Calculated properties

formula & symmetry & case & functional & remark & energy measured from that of the P1 ordering with an unlike-pair fraction of 75% [meV/atom] \\
\hline
As$_5$P$_3$ & P1 & P1-ordered, unlike-pair fraction 58% & PET-OMAD-S+D3(BJ) (machine-learned potential) & - & -9.297 \\
ordered Cs$_2$SeTe$_{0.5}$S$_{1.5}$ & P1 & P1-ordered, unlike-pair fraction 25% & DFT-HSE06 & doubtful: a label or description may not fit the structure that was computed & 0.000 \\